Simulation summary

Calculations on cubic Sr2LuPO6 (Fm-3m) (starting from the R-3 structure) with BEEF-vdW yield a V/N of 12.1 Å³/atom. With PET-OMat-S (machine-learned potential), we obtain for tetragonal Nb2TiCN2 (I4/mmm) an incompressibility of 258 GPa. With HSE06, we obtain for tetragonal NbCo3Al2 (P4/mmm) a mean density of states in a window of roughly ±0.2 eV centred on EF of 0.312 states/eV per atom, a VRH shear modulus G of 126.3 GPa, a Young's modulus E in the Hill approximation of 316.6 GPa, an elastic stiffness constant C11 of 371.6 GPa, an elastic stiffness constant C12 of 137.0 GPa and an elastic stiffness constant C13 of 135.3 GPa. Calculations on tetragonal La2MgZnN (P4/mmm) (under 1.5 GPa) with r2SCAN yield a V/N of 22.2 Å³/atom. With r2SCAN, we obtain for Mg2PtAuGa (C2/c) (remark: doubtful) a ΔH_mix relative to Mg2Pt2Ga (Immm) and Mg2Au2Ga (Immm) of -7.638 meV atom⁻¹. With HSE12s, we obtain for tetragonal MoPt2Cu (P4/mmm) a V/N of 14.2 Å³/atom. Calculations on wurtzite cadmium(II) telluride (P63mc) with PBEsol (remark: doubtful) yield a static k value of 11.4. In the lab, CdTe (zincblende, F-43m) shows a static permittivity of 10.2 (300 K). Calculations on tetragonal BaSrSbF (P4/nmm) (constrained to the BaSrBiF lattice) with r2SCAN+D4 (remark: without LO-TO splitting) yield a maximum zone-center phonon frequency (no LO-TO splitting) of 211 cm⁻¹.